Simulation summary

With ωB97M-V//ωB97X-D3(BJ), we obtain for the unimolecular dissociation pathway B(SH)3⁻ → SH⁻ + B(SH)2 in vacuum (remark: not checked against measurements; the ion is at best metastable) an energy change on dissociation at 0 K of 1.92 eV.
Calculations on O⁺ elimination from CrO2F2⁺ in vacuum to yield CrOF2 with ωB97M-V//ωB97X-D3(BJ) (remark: not checked against measurements; unsure, as CCSD(T) disagrees; the double hybrid and the other functionals disagree; spin-contaminated) yield an energy change on dissociation at 0 K of 4.78 eV.
Calculations on gas-phase fragmentation of the POI⁻ anion to PI⁻ and atomic oxygen with ωB97M-V//ωB97X-D3(BJ) (remark: not checked against measurements) yield an energy change on dissociation at 0 K of 6.60 eV.
With ωB97M-V//ωB97X-D3(BJ), we obtain for the gas-phase dissociation Zn(SiCl3)Cl⁻ → Zn(SiCl3) + Cl⁻ (remark: not checked against measurements) an energy change on dissociation at 0 K of 2.21 eV.
Calculations on the unimolecular dissociation pathway MoO2(NH2)⁻ → NH2⁻ + MoO2 in vacuum with ωB97M-V//ωB97X-D3(BJ) (remark: not checked against measurements) yield an energy change on dissociation at 0 K of 5.23 eV.
Calculations on the unimolecular dissociation pathway MgCl(OH)⁻ → OH⁻ + MgCl in vacuum with ωB97M-V//ωB97X-D3(BJ) (remark: not checked against measurements) yield an energy change on dissociation at 0 K of 3.52 eV.
With ωB97M-V//ωB97X-D3(BJ), we obtain for HC3N⁺ → CHCC⁺ + N (gas phase) (parent molecule: cyanoacetylene) (remark: not checked against measurements) an energy change on dissociation at 0 K of 6.14 eV.
Calculations on the gas-phase dissociation CFCl3⁻ (much stretched) → CCl3 + F⁻ with ωB97M-V//ωB97X-D3(BJ) (remark: not checked against measurements) yield an energy change on dissociation at 0 K of 2.03 eV.